Within LAK on r2SCAN geometries, an In atom (bonded to 4 O and 1 H; to 4 O without the defect; 2.07 Å from the defect) at an O vacancy holding one H (charge -1; as H on metal; the missing O was bonded to 3 In; nearest metals In at 1.7 Å, In at 2.3 Å, In at 2.5 Å, In at 3.0 Å and In at 3.0 Å) in amorphous indium zinc oxide with an atomic In:Zn ratio of 2:1 (remark: such values missed their lab check, which had only other elements; a learned potential made the glass; the structure isn't a minimum in HSE06; it may ionize in a larger cell; metals trap two of the electrons, and in HSE06 such forms are almost never as stable as charge +1) is found to have a C_Q(¹¹⁵In) of 249 MHz.

Within r2SCAN, an In atom (bonded to 6 O; 3.69 Å from the defect) at interstitial H (charge -1; as H on metal; nearest metals In at 1.9 Å, In at 2.8 Å, In at 2.8 Å, In at 3.1 Å and In at 3.5 Å) in In2O3 with an amorphous structure (remark: such values missed their lab check, which had only other elements; a learned potential made the glass; usually not the lowest form at this charge; the sign means little, as η is near 1) is found to have a C_Q(¹¹⁵In) of 74 MHz and an electric field gradient asymmetry parameter of 0.95.

Within r2SCAN, an In atom (bonded to 6 O at 2.07 to 2.47 Å) in amorphous indium gallium oxide with an atomic In:Ga ratio of 2:1 (defect-free, quenched sample 7) (remark: such values missed their lab check, which had only other elements; a learned potential made the glass; the sign means little, as η is near 1) is found to have a C_Q(¹¹⁵In) of 245 MHz and an electric field gradient asymmetry parameter of 0.94.

An In atom (bonded to 5 O at 2.11 to 2.28 Å) in amorphous In-Zn oxide (In:Zn = 5:1) (defect-free, quenched sample 3) was studied in r2SCAN (remark: such values missed their lab check, which had only other elements; a learned potential made the glass), where its C_Q(¹¹⁵In) equals 305 MHz and its electric field gradient asymmetry parameter equals 0.73.

Within r2SCAN, an In atom (bonded to 5 O; to 6 O without the defect; 3.14 Å from the defect) at an O vacancy holding two H (charge 0; as two H on metals; the missing O was bonded to 3 Ga; nearest metals Ga at 1.9 Å, Ga at 1.9 Å, Ga at 2.1 Å, Ga at 3.1 Å and Ga at 3.6 Å) in amorphous indium gallium oxide with an atomic In:Ga ratio of 1:5 (remark: such values missed their lab check, which had only other elements; a learned potential made the glass) is found to have a C_Q(¹¹⁵In) of -279 MHz and an electric field gradient asymmetry parameter of 0.50.

Within r2SCAN, an In atom (with a share of the trapped electrons; neighbours O at 2.08, 2.14 and 2.24 Å; nearest metal Zn at 2.46 Å; 3.08 Å from the defect) at an O vacancy holding one H (charge -1; as H on metal; the missing O was bonded to 3 Zn; nearest metals Zn at 1.7 Å, Zn at 1.7 Å, Zn at 2.8 Å, Zn at 3.1 Å and In at 3.1 Å) in amorphous In-Zn oxide (In:Zn = 1:2) (remark: such values missed their lab check, which had only other elements; a learned potential made the glass; it may ionize in a larger cell; metals trap two of the electrons, and in HSE06 such forms are almost never as stable as charge +1; includes a lasting rearrangement of the glass) is found to have a C_Q(¹¹⁵In) of -351 MHz and an electric field gradient asymmetry parameter of 0.53.

Within r2SCAN, an In atom (bonded to 6 O; 3.38 Å from the defect) at an O vacancy holding two H (charge +2; as one H on metal and a hydroxyl; the missing O was bonded to 3 In and 1 Zn; nearest metals In at 2.0 Å, Zn at 2.3 Å, In at 2.4 Å, In at 2.8 Å and Zn at 2.8 Å) in non-crystalline In–Ga–Zn oxide with [In]:[Ga]:[Zn] = 2:1:3 (remark: such values missed their lab check, which had only other elements; a learned potential made the glass) is found to have a C_Q(¹¹⁵In) of -232 MHz and an electric field gradient asymmetry parameter of 0.42.

An In atom (bonded to 6 O; to 5 O without the defect; 3.98 Å from the defect) at an O vacancy holding two H (charge +2; as one H on metal and a hydroxyl; the missing O was bonded to 4 In; nearest metals In at 2.1 Å, In at 2.3 Å, In at 2.3 Å, In at 2.6 Å and Ga at 3.5 Å) in amorphous In-Ga-Zn oxide (In:Ga:Zn = 3:1:2) was studied in LAK on r2SCAN geometries (remark: such values missed their lab check, which had only other elements; a learned potential made the glass), where its C_Q(¹¹⁵In) equals 126 MHz.